compound  symmetry  system  method  remark  result
single substitutional Zn impurity in the surface plane of Cu(100)  -  -  rev-vdW-DF2  this method missed its lab check on pure metals  substitution energy E$_{sub}$ (Zn on the Cu site, elemental solid reference states) -0.50 eV; E$_{segr}$ from a like site at 5.4 Å depth to this site (negative if exothermic) -0.25 eV
a rearranged form of hydroxylated hexagonal La2O3(0001), with OH, after adsorbing 3.3 HCl per nm²  -  1.20 nm² cell  r2SCAN+rVV10  a rebuilt layer, which a real surface needn't reach  ΔV$_{vac}$ relative to the unmodified surface, referenced to the bulk-like potential in the slab interior 1.58 eV
wurtzite GaN with P on 8.33% of the anion sites  -  stress-free, Ga48P4N44 cell, single domain  DFT-HSE06  the same calculation in r2SCAN+rVV10 missed its lab check  d33 2.4 pm/V; d31 -1.2 pm/V; d15 -2.7 pm/V; substrate-clamped piezoelectric response d33,f along c 1.84 pm/V
BP (F-43m) with Be on 6.25% of the B sites (2.7×10²¹ cm⁻³)  -  periodic array of neutral dopants, at the undoped r2SCAN lattice, no spin-orbit coupling  LAK on r2SCAN geometries  not checked against measurements  number of valence-band holes per acceptor 1
a single Re adatom on Pt(111)  -  -  transition-state theory on r2SCAN+rVV10  this method missed its lab check on barriers  hopping rate per path in the easiest direction at 25 °C 630000 s⁻¹; hopping rate per path in the easiest direction at 100 °C 1.6e+07 s⁻¹; hopping rate per path in the easiest direction at 250 °C 6e+08 s⁻¹; hopping rate per path in the easiest direction at 400 °C 4.6e+09 s⁻¹
In at the Mo(110)/Ru(0001) coincidence interface  -  area per solute 1.05 nm², surface cell ratio 15:16, relative rotation 24.7°, residual Ru strain 3% / 0.9%  DFT-r2SCAN  this method missed its lab check; an idealized interface, with no sites tried inside the Ru  effect of solute on work of separation, per solute atom, Rice-Wang (positive = cohesion-enhancing, negative = embrittling), Mo-side fracture surface carrying the solute -1.71 eV; change in the Griffith work of interfacial separation due to the solute (solute on the Mo fracture surface) -0.26 J/m²
wurtzite AlN  P63mc  Be on Al's site next to Ti on Al's site, charge 0, atom: Be with 4 N at 1.80 to 1.93 Å, part of the defect  HSE06 ΔSCF on r2SCAN geometries  such values missed their lab check, which had only other elements  Be 1s XPS chemical shift vs. Be on the Al site (q = -1) 0.69 eV
Nb(CH$_3$)$_3$Cl$_2$* → Nb(CH$_2$)(CH$_3$)$_2$Cl$_2$* + H* on Si-terminated NbSi$_2$(10-12) with 9.8 H nm⁻² preadsorbed  -  A = 1.53 nm²  rev-vdW-DF2  this method missed its lab check on clean surfaces' barriers; the layer rearranges into a higher form than its reference, and a lower one may exist; the surface itself rearranges  E$_{TS}$ − E$_{IS}$, with the adsorbed reactant as initial state 0.55 eV
hexagonal Ru  P6$_3$/mmc, hexagonal  interstitial-interstitial H–N complex, 96-site cell, pair separation 2.42 Å, 3 common host neighbours, H with 6 and N with 6 Ru neighbours  DFT-r2SCAN  not checked against measurements  binding energy of the complex (positive if association is favoured) -0.117 eV
substitutional H on an O site in a-In$_2$O$_3$ (150-atom supercells)  -  average over sites, Fermi energy at the conduction band bottom, with respect to ½O$_2$ and ½H$_2$  HISS  a learned potential made the glass; not checked against measurements  E^f (q = +1) 2.90 eV
cubic Mo$_3$Si  Pm-3n, cubic  Al dopant on a Mo site  DFT-r2SCAN  -  net Bader charge of aluminum 2.01 e; magnetic moment on the Al atom 0 μ_B; trace of the relaxation volume tensor -0.1 Å³; closest Al-Mo contact 2.45 Å; closest Al-Si contact 2.71 Å
4H-SiC  -  vanadium dopant on a Si site complexed with a C vacancy, 4H polytype, charge -2, spin 1/2, on the hexagonal site of C and the quasi-cubic site of Si, about Cs symmetry, nucleus: V with 3 C at 2.12 to 2.26 Å and 3 Si at 2.49 to 2.59 Å, part of the defect and with the most spin  r2SCAN on HSE06 geometries  -  ∫(ρ↑ − ρ↓) dV over the atom's Voronoi cell 1.109 electrons
3C-SiC (space group F-43m) doped with 1.5×10²¹ cm⁻³ V occupying 3.12% of the Si sites  -  ordered doping, neutral -42m-symmetry centers, lattice parameters constrained to undoped r2SCAN values, excluding spin-orbit coupling  DFT-r2SCAN  not checked against measurements; another form is close in energy, and other methods may prefer it  calculated ⟨E⟩ − E$_v$ of the majority-spin impurity band in the bandgap 1.28 eV; calculated offset from the valence band maximum to the bottom of the majority-spin in-gap dopant band 1.19 eV; calculated E$_{top}$ − E$_{VBM}$ of the majority-spin in-gap impurity band 1.35 eV; degree of filling of the spin-majority impurity band in the forbidden gap 100 %; weight of the majority-spin in-gap impurity states on the V site 82 %; proportion of the impurity-induced majority-spin gap states on the vanadium atom's nearest neighbours 4 %
the gas-phase reaction Ru(EtCp)(dmpd) + Si(NH2)4 → Ru(EtCp)(NH2) + Si(NH2)3(CH(C(CH2)(CH3))2)  -  second reactant: a molecular model of an amino group; surface modeled: silicon nitride; dmpd: 2,4-dimethylpentadienyl  ωB97M-V//ωB97X-D3(BJ)  not checked against measurements  Δ$_r$H(298 K) 291.2 kJ mol⁻¹; Δ$_r$G(100 °C, 1 bar) 268.5 kJ mol⁻¹; Δ$_r$G(200 °C, 1 bar) 263.3 kJ mol⁻¹; Δ$_r$G(300 °C, 1 bar) 258.1 kJ mol⁻¹; Δ$_r$G(400 °C, 1 bar) 253.0 kJ mol⁻¹
amorphous HfO2 on amorphous Al2O3  -  interstitial H (charge +1; 0.6 Å into the amorphous HfO2 from the interface; nearest its centre are H at 0.0 Å, O at 1.0 Å and O at 1.6 Å) in a stack  PBEsol on HSE06 geometries  atoms' shifts narrowly missed their lab check; one small model of the interface; includes a wider rearrangement of the stack  initial-state O 1s binding energy shift due to the defect, for a single atom 1.0 Å from the defect centre 1.10 eV; initial-state O 1s binding energy shift due to the defect, for a single atom 1.6 Å from the defect centre 0.00 eV; initial-state Al 2p binding energy shift due to the defect, for a single atom 2.4 Å from the defect centre 0.36 eV; initial-state Hf 4f binding energy shift due to the defect, for a single atom 2.6 Å from the defect centre 0.33 eV; initial-state O 1s binding energy shift due to the defect, for a single atom 2.6 Å from the defect centre 0.24 eV; initial-state Hf 4f binding energy shift due to the defect, for a single atom 2.8 Å from the defect centre -0.11 eV
hydroxylated (101) surface of α-cristobalite SiO$_2$, 4.9 OH nm⁻², all single silanols  -  reaction O-H* + VOCl3 → O-VCl3(OH)* (addition across a double bond), surface supercell of 1.63 nm²  transition-state theory on r2SCAN+rVV10  not checked against measurements; a lower path may exist  log₁₀ of the first-order rate constant for reaction from the adsorbed state, in s⁻¹, at 300 °C 3.7; log₁₀ of the first-order rate constant for reaction from the adsorbed state, in s⁻¹, at 400 °C 4.9